Computed values

## amorphous InGaZnO₄ with a low mass density of 5.53 g cm⁻³, Zn atom (neighbours O at 1.93, 1.96, 1.97 and 2.09 Å; nearest metal In at 3.00 Å; 2.29 Å from the defect) at interstitial H (charge +1; as a hydroxyl; nearest metals Zn at 2.3 Å, Ga at 2.4 Å, Zn at 2.8 Å, Zn at 2.9 Å and Zn at 3.1 Å)
HSE06 on r2SCAN geometries results
remark: such values missed their lab check; a learned potential made the glass
quadrupole coupling C_Q of ⁶⁷Zn: 25.4 MHz
field-gradient asymmetry η: 0.78